First-principles data

magnesium lanthanum hafnium oxide MgLa2HfO6, slab model of the (11-20) surface, ca. 11 Å thick, outermost oxygen exchanged for sulfur; DFT (PBEsol); avg. NN distance r_NN 2.134 Å; thickness between the outermost atoms 11.83 Å; shortest interatomic distance between a substituted site and the remainder of the film 2.442 Å
(100) Cu2GeS3 surface (Imm2), film thickness 3.7 Å; N12; ionisation energy 4.9 eV
Ta4MoSi3C8 (P3m1), neutral vacancy on the C sublattice (VC) (site 4 of 8), 48 atoms per supercell; r2SCAN meta-GGA; density of electronic states g(E) within roughly 0.4 eV on either side of the Fermi level 0.387 states/eV per atom
Hf2Nb3C5 (C2/m), Mo substituting for Nb (site 1 of 2), 1 in 9; r2SCAN+SOC; density of electronic states g(E) within roughly 0.4 eV on either side of the Fermi level 0.271 states/eV per atom